Computed values

Q: What does DFT (PBEsol) give for a neutral Cr vacancy in Mo3CrN4 (space group P-6m2) (32-atom cell)?
A: The average outward breathing displacement of the defect's nearest neighbours is 0.049 Å and the maximum displacement of a host atom from its unrelaxed position is 0.182 Å.

Task: estimate the DFT-LDA result for orthorhombic NiO2Sr (001) (space group Cmcm) (7.4 Å film) (remark: doubtful: it includes the strain energy of another functional's geometry).
Answer: γ_surf 1.4 J/m^2